First-principles data

r2SCAN and r2SCAN+rVV10 run on B2 KCl [Pm-3m] finished: electronic part of the relative permittivity (εel) = 2.53, ionic dielectric constant = 4.02, refractive index n = 1.59, optical anisotropy Δn = 0.000, normal-incidence reflectivity from ε∞ = 0.052, high-frequency polarizability α∞ = 4.19 Å³ per formula unit; vs experimental value: KCl (cubic, Fm-3m): refractive index = 1.4903 (at 589 nm, 293 K); KCl (phase not stated): electronic permittivity = 2.2 (from n squared)
r2SCAN and r2SCAN+rVV10 run on Al4InSb5 [#44] finished: electronic part of the relative permittivity (εel) = 10.8, ionic dielectric constant = 1.47, refractive index n = 3.29, optical anisotropy Δn = 0.010, normal-incidence reflectivity from ε∞ = 0.285, high-frequency polarizability α∞ = 55.2 Å³ per formula unit